Task: estimate the HISS result for oxygen interstitial close to the amorphous ZrO2/amorphous Al2O3 interface (4.3 Å into the amorphous ZrO2 from interface 1, bonded to 1 O + 2 Zr at charge +2, bonded to 3 Zr at charge -2) (remark: one site in one model; a metastable level in HSE06; its depth differs with its charge; the same calculation in HSE06 missed its lab check).
Answer: Fermi level above the amorphous ZrO2 VBM at which charge states +1 and 0 have equal formation energy 1.54 eV and Fermi level above the amorphous ZrO2 VBM at which charge states -1 and -2 have equal formation energy 2.06 eV